Calculated properties

Crystal	Symmetry	Case	Functional	Work function [eV]
YHf2Au7	P4/nmm	(111) surface	r²SCAN	4.3
Na2Zr8N9(0001)	R-3m, #166	-	r2SCAN+rVV10	3.6
Pt5Al	P-62m	(10-12) surface	r²SCAN	5.2
LaThC2(11-23)	R-3m, #166	-	r2SCAN+rVV10	2.5